Computed values

DFT-r2SCAN gives tetragonal CuHg<sub>2</sub>GaS<sub>4</sub> (space group I-42m, no. 121) a cell volume per atom of 22.1 A^3/atom.